First-principles data

Sc₄Se₄TeS (space group C2/m, No. 12) / rev-vdW-DF2 / hole mass (harmonic mean over directions): 0.311 m_e
Al₂CrNb₃C₂ (space group P3m1, No. 156) / DFT-PBEsol / volume: 13.5 Å³/atom
GaIn₅P₄Sb₂ (space group Pmm2, No. 25), +0.8% biaxial strain in the (010) plane / DFT-HSE06 / calculated smallest direct gap: 0.459 eV
Zr₃NO (space group R3̄, No. 148) / DFT (LDA) (remark: doubtful: it includes the strain energy of another functional's geometry) / energy of formation: -2.25 eV/atom
orpiment (arsenious sulfide) (space group P2₁/c, No. 14) / DFT (LDA) (remark: doubtful: it includes the strain energy of another functional's geometry) / energy of formation: -0.19 eV/atom; vs experiment: formation enthalpy -91.6 kJ/mol (orpiment, 298.15 K)
TiCu₂N₂ (space group P3̄m1, No. 164) / DFT-r2SCAN / density: 6.665 g/cm³ / mean distance to the nearest neighbour: 2.077 Å / lattice constant a: 3.014 Å / lattice constant c: 6.427 Å / mean distance from the Cu site to its 3 nearest neighbours: 2.094 Å
AlIn₃As₂Sb₂ (space group Pmm2, No. 25) / DFT (LDA) / energy of formation: -0.18 eV/atom
BaCa2Cu2Si2 (space group R-3m) / DFT-r2SCAN / energy of formation: -0.37 eV/atom
C6H6AlIO2 (space group P-1) / rev-vdW-DF2 (remark: doubtful) / hole mass (harmonic mean over directions): 2.610 m_e
Mn2Sn (space group P-62m) / DFT-PBEsol / energy of formation: 0.28 eV/atom
TiCo2Ni (space group I-4m2) / PBEsol+DMFT / largest lasting moment of a d shell in the paramagnet: 0.666 μB / largest instantaneous moment of a d shell: 1.620 μB / mass enhancement of the quasiparticles: 1.933
Bi₂CdS₄ (space group R3̄m, No. 166) / vdW-DF3-opt2 / calculated band gap: 0.96 eV
Cs2NaLi2Br5 (space group P1), +1.5% uniaxial strain along [100] / PET-OMAD-S+D3(BJ) (machine-learned potential) / energy relative to the unstrained cell: 0.378 meV/atom / uniaxial stress, positive in tension: 0.254 GPa
ZrNbVN3 (space group Imm2), -0.8% biaxial strain in the (001) plane / DFT-PBEsol / calculated band gap: 0.00 eV
Sc₄SrBaO₈ (space group P3̄1m, No. 162) / DFT-PBEsol (remark: doubtful) / hole mass (harmonic mean over directions): 2.855 m_e
W₂MoHfSi₄ (space group Pmmm, No. 47) / vdW-DF-cx / density of states within about 0.2 eV of the Fermi level: 0.595 states/eV per atom
MoKCs₂BrCl₅ (space group I4mm, No. 107) / DD-r²SCANH / largest spin moment on one atom: 2.582 μB
C₂H₆N₄Se₂ (space group P2₁/c, No. 14), at 4.5 GPa / rVV10 (remark: without LO-TO splitting) / top optical phonon: 3257 cm-1
Mo₂W₃Ta₂ (space group R3̄m, No. 166), +1% biaxial strain in the (0001) plane / PET-MAD-S 1.6 (machine-learned potential) / volume: 16.6 Å³/atom
InGeS3 (space group C2/m) / r²SCAN+D3(BJ) / lattice constant a: 12.29 Å / lattice constant b: 3.628 Å / lattice constant c: 10.12 Å / density: 4.175 g/cm³ / mean distance to the nearest neighbour: 2.311 Å / β of the conventional cell: 90.56 °
zirconium titanate (space group P2₁, No. 4), +2.25% shear strain between [010] and [001] / DFT-r2SCAN / energy relative to the unstrained cell: 1.415 meV/atom / shear stress: 1.933 GPa
Zn₂Mg₂SeTe₃ (space group P4̄m2, No. 115) / MACE-MPA-0 (machine-learned potential) / energy of formation: -0.72 eV/atom
Na3BrI2 (space group Imm2) / DFT-PBEsol / energy of formation: -1.41 eV/atom
InPd₂Sr (space group Pmma, No. 51) / SevenNet-l3i5 (machine-learned potential) (remark: doubtful: it relaxed to a cell whose proportions differ from the given one's by over 8%; without LO-TO splitting) / top optical phonon: 180 cm-1